Computed values

Within r²SCAN on HSE06 geometries, a Sr-for-Al substitution (Sr_Al) in wurtzite AlN (space group P63mc, no. 186) (charge +1, spin 1, about Cs symmetry, nucleus: Al with 4 N at 1.87 to 1.90 Å, 4.5 Å from the atom with the most spin, mean of 2 alike) is found to have a quadrupole coupling eQVzz/h of ²⁷Al of -2.11 MHz and a net spin on the atom (in its Voronoi cell) of 0.006 electrons.